Simulation summary

* HfCuSiAs in P4/nmm, r2SCAN structure: DFT-PBEsol mean Fermi velocity vF 7.01 ×10⁵ m/s
* wurtzite GaN with Lu on 8.33% of the cation sites, (0001) film at -1% biaxial strain, one quasi-random Ga44Lu4N48 cell: DFT (LDA) (remark: the same calculation in r2SCAN+rVV10 missed its lab check) basal-plane high-frequency permittivity ε∞,11, 3 ∥ c 5.76, ion-clamped dielectric constant parallel to c 6.00